Simulation summary

Q: What does DFT (r2SCAN) give for GaHf4C3 (P63/mmc, No. 194)?
A: The atomic volume is 14.4 A^3/atom.

Q: What does r2SCAN+rVV10 give for Cu3NpCl8 (P-1)?
A: The atomic volume is 22.5 A^3/atom.

Task: estimate the DFT (r2SCAN) result for Sn4InCa5 (P4/mmm, No. 123).
Answer: electronic density of states at the Fermi level N(EF) 0.37 per eV per atom

Q: What does DFT (r2SCAN) give for Hg2PbO4 (C2/m, No. 12)?
A: The O 2p orbital occupancy per atom is 5.0 and the occupied O 2p band centre relative to the VBM is -2.21 eV.